Computed values

Task: estimate the r²SCAN result for the (11-20) surface of HfNbCSn (P-3m1) (6.5 Å film).
Answer: WF 3.7 eV